Compound; Space group; System; Theory; Remark; Surface energy [J m⁻²]
tungsten chromium boride WCrB; Pnma, no. 62; (100) face, 8.8 Å film; LDA; doubtful: it includes the strain energy of another functional's geometry; 3.92